Calculated properties

[PBEsol+DMFT] BaMnGa2Ge (P4/mmm), +2.4% biaxial strain in the (100) plane, other dimensions held: largest lasting moment of a d shell in the paramagnet = 0.514 μB, largest instantaneous moment of a d shell = 2.074 μB, mass enhancement of the quasiparticles = 1.381
[optB88-vdW] LaPd5Al2 intermetallic (#139): calculated band gap = 0.0 eV
[rMS-RPBEl] SrMg5P4 (strontium magnesium phosphide) (#164): calculated smallest direct gap = 2.303 eV
[PBEsol] CdHg3H4Br4 (#1): volume = 27 Å³ per atom
[MACE-MPA-0 (machine-learned potential)] Cd2Mg2SSe3 (#156): volume = 28 Å³ per atom
[AM05] ZrNbW2N4 (zirconium niobium tungsten nitride) (#25) (remark: doubtful: it includes the strain energy of another functional's geometry): formation energy = -1.1 eV per atom
[PBEsol] SnB2Se4 (I422): formation energy = -0.2 eV per atom
[HSE06] RuNi8 intermetallic (#139): magnetic moment = 1.0 μB per atom
[r²SCAN+rVV10+SOC] IrZnCuGa intermetallic (#216): volume = 13 Å³ per atom
[AM05] Cr2WNi9 intermetallic (#164) (remark: doubtful: it includes the strain energy of another functional's geometry): energy of mixing from CrNi3 and WNi3 in the Pm-3m structure = -49.88 meV/atom
[PET-OMAD-S (machine-learned potential)] hR24-WB3 (R-3m): volume = 9 Å³ per atom
[OFR2] Rb2In2PbSn (P4mm), +3.6% shear strain between [001] and [110]: energy relative to the unstrained cell = 1.151 meV/atom, shear stress = 0.272 GPa
[PBEsol] Sb2Se5 (Fdd2) (remark: without LO-TO splitting): highest zone-center phonon = 261 cm⁻¹
[HSE06] Au2AgPd2Sn intermetallic (#115): formation energy = -0.1 eV per atom
[PBEsol] YLuCu2Te4 (yttrium lutetium copper telluride) (#10): bulk modulus = 48 GPa
[r2SCAN] Ge2Sn2SSe3 (#25): volume = 25 Å³ per atom